First-principles data

BaMn2Te6 in I4/mmm by r2SCAN+rVV10 => net magnetization 0.0 μ_B/atom
YNbB4 in Pbam by DFT (r2SCAN) => net magnetization 0.0 μ_B/atom
Ba3LaZr2Ti2N8 in C2/m by r2SCAN+rVV10 => net magnetization 0.0 μ_B/atom
MnF2 in Pnma by r2SCAN+U => net magnetization 0.0 μ_B/atom
ZnNi2O3 in P-3m1 by DFT (r2SCAN) => net magnetization 0.0 μ_B/atom
Ba4Cu7Sn19 in I-43m by r2SCAN+rVV10 => net magnetization 0.0 μ_B/atom
SiTe2 in Ibam by hybrid DFT (HSE06) => net magnetization 0.0 μ_B/atom
TiW7 in Im-3m by DFT (r2SCAN) => net magnetization 0.0 μ_B/atom
tetragonal perovskite SrNbO3 in I4/mcm by DFT (r2SCAN) => net magnetization 0.0 μ_B/atom
AgBr2 in P4/nmm by rev-vdW-DF2 => net magnetization 0.0 μ_B/atom
BaNiF6 in R-3m by DFT (r2SCAN) => net magnetization 0.0 μ_B/atom
paraelectric BaAl2O4 by r2SCAN+rVV10 => net magnetization 0.0 μ_B/atom
Ho2Pt in Pnma by DFT (r2SCAN) (remark: 4f moments left out) => net magnetization 0.0 μ_B/atom
CeBi6O12 in P-1 by DFT (r2SCAN) => net magnetization 0.0 μ_B/atom
Th2Pa2O9 in P-3m1 by DFT (r2SCAN) => net magnetization 0.0 μ_B/atom
Ti3Ru2OsP3 in Amm2 by r2SCAN+rVV10 => net magnetization 0.0 μ_B/atom